Relaxed structures from a DFT study of B on Ga's site next to a vacancy of Ga in GaN (P63mc)

They can include metastable forms, forms that only their symmetry keeps from distorting, and reference structures, such as a clean host or a free molecule. Many lattices were held, and may come from another functional. Learned potentials proposed many of the starting structures, and made any amorphous part.

A supercell with the defect (1 B, 34 Ga and 36 N atoms, charge -1, net moment 2 μB), relaxed in r2SCAN:
71
Lattice="-7.9599 2.7574 5.1846 7.9599 -2.7574 5.1846 4.7759 8.2721 5.1846" pbc="T T T"
N -0.022 1.831 1.957
Ga 1.568 0.865 2.489
Ga -1.624 0.921 2.615
N 6.361 -1.839 4.543
N 1.583 0.918 4.483
N -3.103 3.624 4.522
N 3.215 3.718 4.541
N -1.647 0.909 4.568
N 4.781 0.913 4.555
N 0.024 3.677 4.559
Ga 4.758 -0.927 5.188
Ga -0.022 1.828 5.173
Ga 6.388 1.81 5.19
Ga -3.291 1.893 5.186
Ga 3.175 1.85 5.171
Ga -1.629 4.579 5.181
Ga 1.605 4.603 5.193
Ga 4.825 4.608 5.194
Ga 3.253 7.36 5.193
N 6.356 7.329 6.858
N 4.739 -0.931 7.149
N -3.186 1.827 7.138
N 3.159 1.832 7.144
N 6.366 1.829 7.137
N -1.572 4.586 7.146
N 1.595 4.601 7.138
N 4.783 4.575 7.132
N 7.957 4.594 7.143
N 3.186 7.354 7.139
N 0.024 1.81 7.151
N 0.002 7.376 7.15
N -4.773 4.594 7.343
Ga 4.796 6.428 7.718
Ga 7.928 6.449 7.707
Ga -4.772 6.473 7.747
Ga -1.592 0.91 7.768
Ga 1.618 0.87 7.819
Ga 4.757 0.928 7.828
Ga 7.958 0.917 7.792
Ga -3.154 3.661 7.767
Ga 0.023 3.661 7.775
Ga 3.182 3.669 7.85
Ga 6.37 3.664 7.792
Ga 9.557 3.685 7.779
Ga -1.584 6.427 7.77
Ga 1.592 6.437 7.791
Ga -0.049 9.214 7.83
N 0.025 3.623 9.734
N 6.39 3.678 9.744
N 9.599 3.694 9.739
N 3.171 3.812 9.722
N -1.58 6.408 9.724
N 7.95 6.442 9.675
N 1.542 6.496 9.744
N 4.802 6.456 9.68
N 1.38 0.476 9.759
N -2.978 9.279 9.814
N -0.258 9.311 9.821
Ga 6.369 7.359 10.338
Ga 0.023 1.784 10.388
Ga 1.609 4.599 10.365
Ga 4.754 4.582 10.352
Ga 7.974 4.61 10.367
Ga 3.19 7.337 10.359
Ga -0.05 7.411 10.377
B -1.621 10.048 10.367
N 1.577 4.608 12.33
N 4.795 4.621 12.335
N 3.212 7.334 12.337
N 6.37 7.35 12.272
Ga 4.826 6.452 13.001

A supercell with the defect (1 B, 34 Ga and 36 N atoms, charge -1, net moment 2 μB), relaxed in HSE06:
71
Lattice="-7.9599 2.7574 5.1846 7.9599 -2.7574 5.1846 4.7759 8.2721 5.1846" pbc="T T T"
N -0.021 1.831 1.955
Ga 1.553 0.856 2.5
Ga -1.627 0.92 2.616
N 6.358 -1.84 4.54
N 1.587 0.917 4.486
N -3.097 3.626 4.52
N 3.219 3.718 4.546
N -1.642 0.904 4.566
N 4.784 0.913 4.557
N 0.034 3.677 4.557
Ga 4.756 -0.928 5.188
Ga -0.023 1.83 5.169
Ga 6.39 1.814 5.19
Ga -3.284 1.906 5.18
Ga 3.18 1.851 5.177
Ga -1.631 4.572 5.172
Ga 1.608 4.604 5.194
Ga 4.83 4.608 5.196
Ga 3.252 7.362 5.192
N 6.358 7.33 6.856
N 4.739 -0.933 7.147
N -3.185 1.829 7.136
N 0.022 1.812 7.149
N 3.163 1.831 7.147
N 6.372 1.831 7.134
N -1.572 4.586 7.144
N 1.595 4.603 7.137
N 4.787 4.576 7.13
N 7.96 4.595 7.141
N 0.002 7.376 7.149
N 3.187 7.354 7.137
N -4.774 4.595 7.383
Ga 4.793 6.425 7.716
Ga 7.932 6.447 7.702
Ga -1.592 0.909 7.764
Ga 1.617 0.87 7.799
Ga 4.765 0.926 7.838
Ga 7.96 0.919 7.792
Ga -3.138 3.654 7.774
Ga 0.025 3.663 7.772
Ga 6.372 3.664 7.79
Ga 9.558 3.686 7.776
Ga -1.582 6.427 7.767
Ga 1.593 6.437 7.789
Ga -4.769 6.491 7.758
Ga -0.048 9.214 7.828
Ga 3.184 3.671 7.851
N 1.36 0.466 9.748
N 0.026 3.624 9.733
N 6.392 3.678 9.743
N 9.602 3.693 9.737
N 3.173 3.824 9.717
N -1.578 6.41 9.722
N 7.951 6.442 9.672
N 1.542 6.5 9.742
N 4.805 6.458 9.678
N -2.976 9.279 9.813
N -0.259 9.312 9.821
Ga 4.754 4.581 10.345
Ga 6.371 7.356 10.334
Ga 0.006 1.79 10.388
Ga 1.614 4.599 10.36
Ga 7.974 4.609 10.363
Ga 3.191 7.337 10.355
Ga -0.048 7.411 10.374
B -1.624 10.035 10.366
N 1.581 4.608 12.329
N 4.796 4.62 12.334
N 3.214 7.333 12.336
N 6.372 7.348 12.269
Ga 4.829 6.452 12.996

A supercell with the defect (1 B, 34 Ga and 36 N atoms, charge -1, net moment 2 μB), relaxed in PBEsol:
71
Lattice="-7.9599 2.7574 5.1846 7.9599 -2.7574 5.1846 4.7759 8.2721 5.1846" pbc="T T T"
N -0.026 1.828 1.959
Ga 1.589 0.881 2.481
Ga -1.621 0.92 2.613
N 6.353 -1.843 4.545
N 1.572 0.914 4.488
N -3.061 3.602 4.49
N -1.654 0.915 4.569
N 4.782 0.909 4.564
N 0.019 3.674 4.559
N 3.211 3.722 4.552
Ga 4.755 -0.931 5.186
Ga -0.022 1.823 5.18
Ga 3.169 1.846 5.162
Ga 6.389 1.802 5.188
Ga -3.305 1.88 5.194
Ga -1.615 4.589 5.193
Ga 1.603 4.604 5.195
Ga 4.823 4.608 5.197
Ga 3.252 7.357 5.193
N 6.35 7.332 6.858
N 4.736 -0.938 7.148
N -3.192 1.833 7.14
N 3.153 1.825 7.147
N 6.37 1.83 7.136
N 1.59 4.599 7.142
N 4.783 4.574 7.137
N 7.956 4.593 7.145
N 3.182 7.351 7.141
N 0.021 1.809 7.156
N -1.58 4.584 7.15
N -0.001 7.373 7.153
N -4.78 4.6 7.318
Ga 4.797 6.434 7.717
Ga 7.919 6.452 7.707
Ga -1.597 0.914 7.773
Ga 4.758 0.923 7.794
Ga 7.959 0.91 7.789
Ga -3.187 3.677 7.768
Ga 0.015 3.657 7.781
Ga 3.181 3.666 7.828
Ga 6.37 3.664 7.792
Ga 9.557 3.683 7.781
Ga -4.775 6.445 7.752
Ga -1.589 6.426 7.774
Ga 1.59 6.435 7.792
Ga -0.054 9.211 7.833
Ga 1.61 0.86 7.852
N 0.029 3.612 9.739
N 6.387 3.68 9.748
N 9.594 3.692 9.741
N 3.181 3.852 9.704
N -1.581 6.404 9.727
N 7.943 6.442 9.676
N 1.541 6.492 9.747
N 4.796 6.46 9.683
N 1.396 0.483 9.77
N -2.982 9.273 9.818
N -0.263 9.311 9.823
Ga 6.366 7.364 10.345
Ga 0.04 1.758 10.386
Ga 1.598 4.596 10.375
Ga 4.767 4.597 10.366
Ga 7.975 4.614 10.37
Ga 3.184 7.34 10.365
Ga -0.056 7.41 10.379
B -1.629 10.068 10.367
N 1.578 4.605 12.334
N 4.789 4.62 12.341
N 3.208 7.335 12.339
N 6.367 7.347 12.277
Ga 4.822 6.452 13.009

A supercell with the defect (1 B, 34 Ga and 36 N atoms, charge -1, net moment 2 μB), relaxed in RPBE:
71
Lattice="-7.9599 2.7574 5.1846 7.9599 -2.7574 5.1846 4.7759 8.2721 5.1846" pbc="T T T"
N -0.024 1.831 1.96
Ga 1.59 0.876 2.468
Ga -1.621 0.923 2.615
N 6.362 -1.837 4.547
N 1.576 0.917 4.474
N -3.12 3.634 4.519
N 3.209 3.719 4.537
N -1.661 0.922 4.572
N 4.777 0.914 4.554
N 0.01 3.677 4.563
Ga 4.758 -0.926 5.187
Ga -0.022 1.824 5.178
Ga 3.167 1.85 5.163
Ga 6.388 1.802 5.188
Ga -3.312 1.888 5.194
Ga -1.631 4.591 5.192
Ga 1.602 4.603 5.194
Ga 4.82 4.609 5.194
Ga 3.258 7.361 5.193
N 6.354 7.328 6.851
N -3.189 1.83 7.141
N 3.152 1.831 7.141
N 6.363 1.827 7.14
N -1.578 4.585 7.15
N 1.596 4.598 7.143
N 4.777 4.573 7.138
N 7.957 4.592 7.146
N 3.184 7.355 7.142
N 4.736 -0.93 7.153
N 0.028 1.807 7.156
N 0.002 7.376 7.155
N -4.777 4.597 7.262
Ga -4.775 6.445 7.734
Ga 4.799 6.433 7.717
Ga 7.921 6.451 7.708
Ga -1.593 0.915 7.772
Ga 4.748 0.93 7.809
Ga 7.957 0.912 7.791
Ga -3.184 3.676 7.758
Ga 0.017 3.658 7.779
Ga 6.368 3.665 7.792
Ga 9.558 3.682 7.782
Ga -1.588 6.428 7.773
Ga 1.593 6.435 7.793
Ga -0.052 9.213 7.836
Ga 1.621 0.867 7.856
Ga 3.18 3.661 7.851
N 0.029 3.616 9.738
N 6.387 3.682 9.748
N 9.599 3.694 9.743
N 3.177 3.772 9.738
N -1.582 6.404 9.728
N 7.946 6.444 9.676
N 1.544 6.488 9.748
N 4.794 6.456 9.681
N 1.426 0.491 9.785
N -2.97 9.283 9.821
N -0.266 9.312 9.826
Ga 6.366 7.365 10.341
Ga 0.05 1.767 10.386
Ga 1.61 4.589 10.37
Ga 4.753 4.585 10.361
Ga 7.976 4.614 10.371
Ga 3.185 7.341 10.365
Ga -0.052 7.409 10.379
B -1.619 10.063 10.372
N 1.575 4.606 12.333
N 4.791 4.623 12.339
N 3.211 7.335 12.34
N 6.369 7.354 12.276
Ga 4.825 6.454 13.011
